Simulation summary

Formula  System  Method  Remark  Result
Mg_Al–O_N complex at the 180° domain wall lying in the (11-20) plane of wurtzite AlN  the armchair inversion boundary, charge 0, defect at (0.333, 0.667, 0) and (0.333, 0.667, -0.5) of the non-polar parent's cell, one defect per 107 Å² of wall  HSE06 on r2SCAN+rVV10 geometries  not checked against measurements  binding energy to the wall (positive if they attract) 0.077 eV; size of its energy difference between the two domains 0.517 eV
Ta in place of Hf paired with N in place of O at the 180° domain wall on (010) in polar orthorhombic (Pca21) Hf0.5Zr0.5O2  with the tetragonal pattern reversed and the polar layers in register, which is locally Pbca, cations ordered in planes that alternate along c, charge 0, defect at (0, 0, 0) and (0.25, -0.25, -0.25) of the non-polar parent's cell, 3-fold O site, one defect per 53 Å² of wall  PBEsol on r2SCAN+rVV10 geometries  not checked against measurements  binding energy to the wall (positive if they attract) -0.004 eV; size of its energy difference between the two domains 0.333 eV
Al substituting for Hf at the 180° domain wall on (100) in ferroelectric orthorhombic (Pca2_1) HfO2  with the tetragonal pattern kept and the polar layers in register, charge -1, defect at (0, 0, 0) of the non-polar parent's cell, one defect per 51 Å² of wall  PBEsol on r2SCAN+rVV10 geometries  not checked against measurements; the fixed cell favours places midway through a step; uncorrected for its images' field, which can attract the wall  binding energy to the wall (positive if they attract) 0.074 eV
Zr substituting for Hf at the 180° domain wall on (010) in ferroelectric orthorhombic (Pca2_1) Hf0.5Zr0.5O2  with the tetragonal pattern reversed and the polar layers in register, which is locally Pbca, cations ordered in planes that alternate along c, charge 0, defect at (0, 0, 0) of the non-polar parent's cell, one defect per 53 Å² of wall  LDA on r2SCAN+rVV10 geometries  not checked against measurements  binding energy to the wall (positive if they attract) 0.000 eV; size of its energy difference between the two domains 0.001 eV
proton bound to O at the 180° domain wall on (11-20) in R3c LiTaO3  the Y wall, charge +1, defect at (0.625, 0.875, 0.25) of the non-polar parent's rhombohedral cell, one defect per 81 Å² of wall  r2SCAN on r2SCAN+rVV10 geometries  not checked against measurements; the defect changes its form as the wall passes; uncorrected for its images' field, which can attract the wall  binding energy to the wall (positive if they attract) 0.123 eV; size of its energy difference between the two domains 0.007 eV
Cr substituting for Ga at the 180° domain wall on (10-10) in wurtzite GaN  the zigzag inversion boundary IDB*, charge 0, one defect per 99 Å² of wall  LDA on r2SCAN+rVV10 geometries  not checked against measurements; one structure has almost no gap  binding energy to the wall (positive if they attract) 0.285 eV; size of its energy difference between the two domains 0.001 eV
Ce substituting for Al at the 180° domain wall on (10-10) in wurtzite AlN  the zigzag inversion boundary IDB*, charge +1, one defect per 93 Å² of wall  PBEsol on r2SCAN+rVV10 geometries  not checked against measurements; uncorrected for its images' field, which can attract the wall  binding energy to the wall (positive if they attract) 0.114 eV; size of its energy difference between the two domains 0.000 eV
La substituting for Hf at the 180° domain wall on (010) in ferroelectric orthorhombic (Pca2_1) HfO2  with the tetragonal pattern reversed and the polar layers in register, which is locally Pbca, charge -1, defect at (0, 0, 0) of the non-polar parent's cell, one defect per 53 Å² of wall  PBEsol on r2SCAN+rVV10 geometries  not checked against measurements; uncorrected for its images' field, which can attract the wall  binding energy to the wall (positive if they attract) 0.073 eV; size of its energy difference between the two domains 0.001 eV